Relaxed structures from a DFT study of N on Si's site at the Si core of the 30° Shockley partial in SiC (F-43m)

They can include metastable forms and reference structures, such as a clean host or a free molecule. Learned potentials proposed many of the starting structures, and made any amorphous part.

The defect in the dipole's cell (C288NSi287, charge -1), relaxed in r2SCAN:
576
Lattice="16.4965 -15.1155 0.7512 15.6266 15.1155 -0.6638 0 0 12.3218" pbc="T T T"
C 9.607 7.234 -0.274
Si 20.336 5.35 -0.158
C 20.318 7.228 -0.168
Si 11.404 7.861 -0.192
Si 22.091 7.853 -0.221
C 11.423 9.75 -0.175
Si 13.27 2.827 -0.089
Si 18.611 2.832 -0.071
C 13.221 4.711 -0.141
C 18.567 4.716 -0.117
Si 15.001 5.34 -0.119
C 14.985 7.226 -0.133
Si 16.765 7.854 -0.127
C 16.771 9.739 -0.107
Si 13.216 10.379 -0.115
Si 18.547 10.365 -0.124
C 18.57 12.249 -0.075
C 13.267 12.266 -0.05
Si 11.667 0.3 0.043
Si 16.938 0.312 0.039
C 16.847 2.198 -0.049
Si 15.064 12.902 -0.027
C 9.975 -0.365 0.116
Si 9.989 -2.256 0.229
Si 20.657 -2.175 0.188
C 22.525 -5.317 0.318
C 24.338 -2.735 0.327
Si 8.253 -4.822 0.367
Si 24.322 -4.652 0.386
C 8.274 -2.999 0.36
C 6.463 -5.396 0.454
Si 4.706 -2.234 0.546
Si 26.201 -2.112 0.621
C 4.738 -0.336 0.655
Si 3.05 0.321 0.738
C 31.694 -0.32 0.834
C 26.516 -0.359 0.853
Si 29.928 0.308 0.875
C 3.239 2.213 0.908
Si 5.058 2.825 0.971
Si 26.483 2.763 1.144
C 5.098 4.719 1.056
C 26.51 4.689 1.176
Si 6.903 5.327 1.188
Si 8.708 7.884 1.238
C 7.37 -0.503 1.258
C 8.785 2.146 1.317
C 10.524 4.704 1.328
Si 22.99 5.377 1.305
C 22.981 7.248 1.3
C 24.658 2.159 1.402
Si 10.564 2.812 1.385
Si 21.247 2.86 1.422
C 15.9 4.712 1.431
C 21.223 4.738 1.375
Si 12.313 5.338 1.382
Si 17.674 5.342 1.422
C 12.304 7.227 1.363
C 17.656 7.225 1.409
Si 14.091 7.857 1.403
Si 19.43 7.853 1.382
C 14.106 9.744 1.425
C 19.43 9.733 1.398
Si 15.89 10.373 1.443
C 14.177 2.195 1.476
C 19.499 2.208 1.475
Si 15.948 2.827 1.479
C 15.935 12.262 1.501
Si 17.719 12.897 1.492
C 12.524 -0.327 1.621
C 17.844 -0.316 1.59
C 23.209 -0.12 1.614
Si 9.001 0.269 1.571
Si 14.279 0.309 1.586
Si 19.601 0.325 1.567
C 14.408 -12.906 1.681
Si 16.184 -12.274 1.663
C 16.233 -10.38 1.727
Si 18.018 -9.75 1.739
Si 16.22 -4.722 1.739
C 16.174 -2.835 1.691
Si 12.609 -2.213 1.707
Si 17.947 -2.201 1.688
Si 12.667 -9.778 1.779
C 12.678 -7.883 1.797
C 18.037 -7.855 1.764
Si 14.457 -7.245 1.764
Si 19.827 -7.222 1.799
C 14.443 -5.356 1.753
C 19.827 -5.322 1.782
Si 10.887 -4.742 1.816
Si 21.622 -4.67 1.828
C 10.855 -2.858 1.781
C 21.604 -2.754 1.769
Si 7.36 -2.306 1.84
Si 23.422 -2.067 1.794
C 23.415 -7.878 1.918
Si 9.135 -7.26 1.898
C 9.124 -5.388 1.909
C 25.219 -5.324 1.96
Si 5.576 -4.765 2.009
C 5.591 -2.893 2.035
Si 27.023 -4.715 2.105
Si 5.799 0.275 2.111
N 24.339 0.788 2.064
C 27.061 -2.842 2.182
Si 28.869 -2.201 2.244
C 2.194 -0.324 2.272
Si 0.442 0.315 2.317
C 29.035 -0.315 2.407
Si 27.251 0.288 2.392
C 5.99 2.156 2.501
C 27.382 2.197 2.645
Si 25.65 5.362 2.733
Si 7.816 2.748 2.779
C 7.813 4.668 2.765
C 23.86 4.807 2.839
Si 9.606 5.327 2.84
C 9.608 7.233 2.806
Si 23.827 2.957 2.867
C 13.218 4.707 2.94
Si 20.336 5.356 2.926
C 14.987 7.225 2.947
C 20.32 7.235 2.914
Si 11.404 7.861 2.889
Si 22.093 7.865 2.857
C 11.423 9.751 2.906
C 11.482 2.184 2.969
C 16.848 2.199 3.032
C 22.092 2.273 2.982
Si 13.264 2.82 2.994
Si 18.609 2.835 3.013
C 18.568 4.719 2.964
Si 15 5.338 2.962
Si 16.768 7.854 2.953
C 16.778 9.742 2.973
Si 13.215 10.379 2.965
Si 18.558 10.369 2.956
C 13.261 12.267 3.03
C 18.603 12.26 3.003
C 15.189 -0.322 3.132
C 20.451 -0.298 3.147
Si 11.585 0.302 3.135
Si 16.943 0.313 3.117
Si 22.156 0.391 3.075
Si 15.054 12.901 3.054
C 17.062 -12.902 3.193
Si 13.519 -12.284 3.24
Si 18.855 -12.272 3.207
C 13.511 -2.844 3.246
Si 15.272 -2.207 3.218
C 9.791 -0.345 3.216
C 13.562 -10.388 3.3
C 18.906 -10.379 3.28
Si 15.34 -9.755 3.276
Si 20.701 -9.756 3.336
C 15.353 -7.864 3.3
Si 11.798 -7.248 3.348
Si 17.135 -7.233 3.3
C 11.785 -5.366 3.34
C 17.123 -5.344 3.288
Si 13.551 -4.729 3.293
Si 18.906 -4.711 3.304
C 18.86 -2.825 3.252
Si 9.945 -2.222 3.314
Si 20.638 -2.174 3.27
C 10.029 -7.88 3.409
C 20.723 -7.857 3.354
Si 22.517 -7.226 3.428
C 22.525 -5.315 3.397
C 24.337 -2.74 3.411
C 6.456 -5.375 3.535
Si 8.219 -4.741 3.452
Si 24.321 -4.662 3.461
C 8.181 -2.821 3.451
Si 4.769 -2.242 3.621
Si 26.168 -2.17 3.699
C 4.952 -0.348 3.711
Si 3.149 0.305 3.8
Si 24.713 0.58 3.832
C 31.658 -0.32 3.921
C 26.332 -0.291 3.954
Si 29.899 0.316 3.961
C 3.263 2.201 3.982
Si 5.073 2.814 4.044
C 5.104 4.713 4.128
Si 26.53 2.893 4.204
C 26.547 4.765 4.249
C 24.767 2.347 4.347
Si 6.906 5.326 4.264
Si 8.709 7.883 4.317
C 8.752 2.128 4.416
C 10.517 4.695 4.411
Si 22.983 5.396 4.394
C 12.303 7.223 4.442
C 22.978 7.261 4.385
Si 10.551 2.798 4.473
Si 21.234 2.872 4.516
C 15.901 4.712 4.512
C 21.218 4.749 4.468
Si 12.31 5.332 4.463
Si 17.674 5.342 4.505
C 17.656 7.225 4.491
Si 14.091 7.854 4.483
Si 19.43 7.852 4.466
C 14.108 9.742 4.503
C 19.429 9.731 4.483
Si 15.893 10.372 4.521
C 23.189 -0.241 4.576
Si 14.283 0.309 4.649
C 14.18 2.194 4.555
C 19.489 2.215 4.569
Si 15.949 2.826 4.561
C 15.939 12.261 4.573
Si 17.724 12.898 4.562
Si 16.176 -12.272 4.744
C 12.532 -0.329 4.669
C 17.825 -0.315 4.682
Si 19.571 0.329 4.666
C 14.395 -12.903 4.764
C 16.227 -10.38 4.807
Si 18.013 -9.749 4.819
C 18.032 -7.858 4.844
Si 14.463 -7.234 4.845
C 14.446 -5.348 4.835
Si 16.22 -4.719 4.821
C 10.857 -2.861 4.836
C 16.172 -2.834 4.773
C 21.576 -2.796 4.847
Si 12.61 -2.215 4.774
Si 17.941 -2.199 4.771
Si 8.931 0.262 4.823
Si 12.689 -9.742 4.856
C 12.691 -7.859 4.878
Si 19.821 -7.228 4.88
C 19.817 -5.335 4.862
Si 10.889 -4.743 4.882
Si 21.608 -4.692 4.909
Si 23.366 -2.117 4.864
C 23.416 -7.878 4.995
Si 9.135 -7.258 4.958
C 9.126 -5.388 4.954
C 25.219 -5.321 5.04
Si 5.574 -4.77 5.102
C 5.58 -2.902 5.148
Si 7.339 -2.299 5.101
Si 27.025 -4.712 5.183
C 27.057 -2.817 5.259
Si 28.872 -2.204 5.329
C 2.207 -0.321 5.314
Si 0.451 0.316 5.369
Si 5.725 0.292 5.363
C 28.976 -0.31 5.483
Si 27.206 0.343 5.542
C 5.958 2.18 5.599
C 7.344 -0.491 5.68
C 27.367 2.232 5.718
C 7.807 4.677 5.847
Si 25.655 5.38 5.813
Si 7.797 2.763 5.87
Si 23.893 2.9 5.906
C 23.877 4.775 5.904
Si 9.604 5.328 5.921
C 9.608 7.234 5.886
Si 22.091 7.86 5.943
C 11.499 2.186 6.047
C 22.15 2.236 6.032
C 13.222 4.71 6.02
Si 15.002 5.34 6.043
Si 20.334 5.357 6.013
C 14.987 7.225 6.028
C 20.318 7.233 5.999
Si 11.404 7.86 5.966
Si 16.766 7.853 6.035
C 11.424 9.754 5.98
Si 13.22 10.377 6.042
Si 18.549 10.364 6.037
Si 22.263 0.355 6.107
C 16.845 2.199 6.119
Si 13.271 2.826 6.074
Si 18.606 2.836 6.101
C 18.566 4.72 6.05
C 16.773 9.738 6.053
C 18.573 12.249 6.084
C 13.27 12.266 6.104
Si 15.068 12.901 6.129
C 15.171 -0.32 6.219
C 20.503 -0.296 6.195
Si 11.669 0.3 6.205
Si 16.931 0.313 6.205
C 17.065 -12.903 6.265
Si 13.521 -12.271 6.322
Si 18.86 -12.274 6.281
C 13.501 -2.837 6.328
C 18.858 -2.825 6.331
Si 15.266 -2.205 6.3
Si 20.636 -2.18 6.345
C 9.976 -0.364 6.277
C 13.564 -10.378 6.38
C 18.907 -10.381 6.354
Si 15.343 -9.751 6.357
Si 20.703 -9.763 6.412
C 15.355 -7.861 6.381
C 20.722 -7.864 6.432
Si 11.797 -7.237 6.429
Si 17.135 -7.233 6.381
C 11.777 -5.354 6.422
C 17.123 -5.344 6.368
Si 13.547 -4.723 6.375
Si 18.905 -4.713 6.385
Si 9.99 -2.255 6.39
C 10.022 -7.858 6.492
Si 22.516 -7.234 6.509
C 22.52 -5.326 6.477
Si 8.254 -4.819 6.528
Si 24.316 -4.67 6.543
C 8.275 -2.998 6.521
C 24.32 -2.75 6.488
C 6.464 -5.391 6.618
Si 4.709 -2.234 6.706
Si 26.152 -2.165 6.796
C 4.742 -0.337 6.814
Si 3.055 0.321 6.895
C 31.68 -0.319 6.984
Si 29.917 0.318 7.025
C 26.297 -0.278 7.082
C 3.241 2.213 7.067
Si 5.059 2.824 7.131
C 5.098 4.718 7.216
Si 26.522 2.889 7.294
C 26.543 4.763 7.331
Si 6.904 5.325 7.349
C 7.371 -0.503 7.42
C 24.749 2.347 7.433
Si 8.709 7.881 7.399
C 8.785 2.146 7.478
Si 10.564 2.812 7.546
C 10.524 4.704 7.489
C 21.232 4.731 7.541
Si 12.312 5.337 7.542
Si 22.996 5.38 7.464
C 12.304 7.226 7.521
C 22.984 7.25 7.465
Si 19.431 7.855 7.548
C 14.177 2.196 7.64
C 19.513 2.209 7.642
Si 15.947 2.828 7.644
Si 21.272 2.848 7.581
C 15.9 4.713 7.594
Si 17.674 5.343 7.588
C 17.656 7.227 7.573
Si 14.091 7.856 7.563
C 14.108 9.744 7.583
C 19.431 9.734 7.562
Si 15.892 10.373 7.602
Si 17.723 12.897 7.65
C 23.087 -0.305 7.658
Si 9.002 0.269 7.732
Si 19.607 0.324 7.728
C 15.939 12.262 7.657
C 14.4 -12.902 7.838
Si 16.183 -12.273 7.821
C 12.526 -0.326 7.785
C 17.848 -0.315 7.755
Si 14.281 0.31 7.751
Si 24.731 0.525 7.764
C 16.23 -10.381 7.887
Si 18.016 -9.753 7.9
Si 12.688 -9.741 7.937
C 18.031 -7.862 7.924
Si 14.464 -7.233 7.925
C 14.447 -5.347 7.914
C 19.811 -5.343 7.942
Si 16.221 -4.718 7.9
C 10.857 -2.855 7.943
C 16.174 -2.832 7.852
C 21.558 -2.818 7.927
Si 12.611 -2.211 7.869
Si 17.945 -2.2 7.85
Si 23.339 -2.153 7.948
C 12.69 -7.858 7.957
Si 19.819 -7.234 7.96
Si 10.889 -4.739 7.978
Si 21.6 -4.705 7.99
Si 7.361 -2.306 8.002
C 23.415 -7.88 8.078
Si 9.137 -7.255 8.061
C 9.126 -5.384 8.071
C 25.221 -5.324 8.12
Si 5.577 -4.766 8.173
C 5.592 -2.893 8.198
Si 27.03 -4.721 8.262
C 27.071 -2.832 8.326
Si 5.8 0.275 8.272
Si 28.89 -2.213 8.406
C 2.2 -0.324 8.424
C 29.043 -0.321 8.546
Si 0.452 0.317 8.466
Si 27.307 0.319 8.633
C 5.99 2.156 8.662
C 27.381 2.222 8.797
Si 7.816 2.748 8.94
C 7.812 4.668 8.927
Si 25.663 5.374 8.899
Si 23.898 2.934 9.014
C 23.878 4.789 8.994
Si 9.605 5.327 9.002
C 9.607 7.233 8.967
Si 11.404 7.859 9.047
Si 22.098 7.856 9.024
C 11.481 2.184 9.13
C 22.164 2.225 9.12
C 13.217 4.709 9.101
C 18.572 4.717 9.127
Si 14.999 5.34 9.124
Si 20.343 5.35 9.087
C 14.985 7.227 9.109
C 20.323 7.231 9.077
Si 16.766 7.856 9.115
C 11.425 9.747 9.061
C 16.777 9.744 9.134
Si 13.217 10.376 9.125
Si 18.557 10.371 9.118
Si 22.239 0.333 9.224
C 16.855 2.2 9.195
Si 13.263 2.821 9.156
Si 18.619 2.832 9.174
C 13.269 12.263 9.188
C 18.602 12.262 9.164
Si 15.062 12.901 9.211
C 17.065 -12.901 9.349
C 15.197 -0.32 9.297
C 20.496 -0.307 9.296
Si 11.584 0.302 9.297
Si 16.955 0.314 9.284
Si 13.53 -12.269 9.403
Si 18.857 -12.272 9.365
C 18.906 -10.38 9.44
Si 15.345 -9.75 9.438
C 17.122 -5.344 9.449
C 13.514 -2.841 9.409
C 18.857 -2.828 9.414
Si 15.276 -2.205 9.382
Si 20.637 -2.191 9.433
C 9.791 -0.345 9.378
C 13.567 -10.376 9.46
Si 20.701 -9.758 9.497
C 15.355 -7.86 9.461
C 20.721 -7.861 9.515
Si 11.802 -7.242 9.511
Si 17.135 -7.233 9.462
C 11.787 -5.361 9.503
Si 13.554 -4.725 9.456
Si 18.904 -4.715 9.466
Si 9.945 -2.223 9.476
C 10.032 -7.873 9.574
Si 22.517 -7.231 9.591
C 22.523 -5.324 9.558
Si 8.22 -4.743 9.616
Si 24.322 -4.667 9.626
C 8.182 -2.823 9.614
C 24.334 -2.743 9.567
C 6.458 -5.381 9.7
Si 4.769 -2.242 9.783
Si 26.197 -2.189 9.877
C 4.951 -0.348 9.872
Si 3.148 0.306 9.96
C 31.686 -0.321 10.063
Si 29.941 0.319 10.112
Si 24.804 0.508 10.144
C 3.263 2.201 10.142
C 26.453 -0.331 10.165
Si 5.073 2.814 10.205
C 5.104 4.713 10.29
Si 26.546 2.882 10.391
C 26.55 4.757 10.415
Si 6.905 5.326 10.426
C 24.786 2.322 10.538
Si 8.708 7.885 10.481
C 8.75 2.128 10.577
Si 10.55 2.799 10.634
C 10.516 4.695 10.572
C 21.231 4.729 10.62
Si 12.308 5.334 10.624
Si 23 5.359 10.562
C 12.301 7.224 10.603
C 22.986 7.235 10.552
Si 14.089 7.855 10.644
Si 19.429 7.851 10.625
C 19.427 9.731 10.644
C 14.18 2.195 10.715
C 19.512 2.206 10.72
Si 15.949 2.827 10.719
Si 21.267 2.848 10.659
C 15.9 4.712 10.672
Si 17.674 5.342 10.664
C 17.655 7.225 10.651
C 14.106 9.743 10.665
Si 15.89 10.374 10.683
C 15.937 12.263 10.736
Si 17.722 12.899 10.724
C 12.533 -0.329 10.831
C 17.855 -0.315 10.847
C 23.212 -0.266 10.782
Si 14.284 0.309 10.81
Si 19.617 0.322 10.827
C 14.406 -12.899 10.916
Si 16.183 -12.269 10.903
C 16.177 -2.832 10.936
Si 12.61 -2.215 10.936
Si 17.95 -2.2 10.935
C 16.23 -10.377 10.968
Si 12.691 -9.744 11.022
Si 18.015 -9.748 10.981
C 12.691 -7.861 11.04
C 18.033 -7.857 11.005
Si 14.465 -7.234 11.008
Si 19.822 -7.228 11.042
C 14.448 -5.348 10.997
C 19.818 -5.336 11.023
Si 10.889 -4.746 11.045
Si 16.222 -4.718 10.983
C 10.857 -2.863 10.998
C 21.58 -2.803 11.006
Si 23.381 -2.134 11.045
Si 8.929 0.262 10.984
Si 9.138 -7.266 11.125
C 9.126 -5.394 11.119
Si 21.609 -4.694 11.071
C 23.416 -7.879 11.158
C 25.22 -5.322 11.203
Si 5.573 -4.771 11.263
Si 27.029 -4.721 11.345
C 5.578 -2.902 11.309
Si 7.337 -2.299 11.263
C 27.075 -2.852 11.411
Si 28.882 -2.198 11.491
C 2.209 -0.321 11.475
Si 0.454 0.316 11.531
Si 5.722 0.292 11.525
C 29.079 -0.313 11.615
Si 27.306 0.296 11.735
C 7.341 -0.491 11.842
C 5.957 2.18 11.761
C 27.395 2.206 11.879
Si 7.796 2.764 12.031
C 7.807 4.677 12.008
Si 25.654 5.35 11.985
Si 23.894 2.823 12.123
C 23.889 4.721 12.094
Si 9.604 5.329 12.083
C 11.498 2.186 12.208
C 22.139 2.236 12.197
Si 22.322 0.377 12.319
C 17.067 -12.902 12.426
Si 18.86 -12.273 12.442
C 15.175 -0.32 12.376
C 20.553 -0.298 12.383
Si 13.528 -12.278 12.487
C 13.566 -10.384 12.543
C 18.908 -10.38 12.516
Si 15.343 -9.753 12.521
C 15.356 -7.862 12.542
Si 17.137 -7.231 12.543
C 17.127 -5.342 12.53
Si 13.546 -4.727 12.536
Si 18.911 -4.708 12.547
C 13.501 -2.84 12.489
C 18.871 -2.821 12.495
Si 15.267 -2.206 12.461
Si 20.704 -9.76 12.574
C 20.724 -7.86 12.594
Si 11.793 -7.248 12.593
C 11.776 -5.362 12.585
C 10.021 -7.878 12.657
Si 22.518 -7.226 12.672
